Calculated properties

1. amorphous phase of In-Ga-Zn-O with 1:2:1 cation stoichiometry, O atom (bonded to 2 Ga and 1 Zn at 1.82 to 1.96 Å), defect-free quenched configuration #8: r²SCAN with semicore states (remark: such values missed their lab check; a learned potential made the glass) ¹⁷O quadrupole coupling constant (C_Q) 5.75 MHz
2. non-crystalline In-Zn oxide of metal composition In:Zn = 1:5, O atom (bonded to 1 In and 3 Zn at 1.99 to 2.12 Å), defect-free quenched configuration #6: r²SCAN with semicore states (remark: such values missed their lab check; a learned potential made the glass) ¹⁷O quadrupole coupling constant (C_Q) -3.02 MHz